Formula & Case & Method & Remark & log10 of the unblocked reaction probability per gas-surface encounter at 300 °C (no blocking by the layer) \\
\hline
reaction MoH2(EtCp)2* → MoH2(cyclo[C(CH2CH2)CHCHCHCH])(EtCp)* + H* on Mo(110) precovered with 9.1 CO per nm² & supercell area of 1.75 nm² & harmonic transition-state theory on r2SCAN+rVV10//rev-vdW-DF2 & the same calculation in rev-vdW-DF2 missed its lab check on clean surfaces' barriers; the barrier may be far too high, as the path may not begin at the reactant's lowest pose; may be too fast, as any rise to the separated fragments isn't counted & 0.0 \\